With r2SCAN ΔSCF on r2SCAN+rVV10 geometries, we obtain for a surface Hf atom (bonded to 3 O and 4 F, and to O of the adsorbate; 2.1 Å below the adsorbate-free surface's top heavy atom) beside intact adsorbed H2O on fluorinated monoclinic HfO2(-111) surface (18.3 F/nm²) (coverage 0.76 per nm²) (remark: its lab check passed, but had no case like this; the surface is metastable, as it has a lower form; a bond of the surface opens; less sure for a transition metal in a compound) a core-level Hf 4f7/2 binding-energy shift (relative to the substrate's own line) of 1.09 eV, an initial-state part of the Hf 4f7/2 shift (relative to the substrate's own line) of 0.78 eV and a final-state (screening) part of the Hf 4f7/2 shift (relative to the substrate's own line) of 0.31 eV.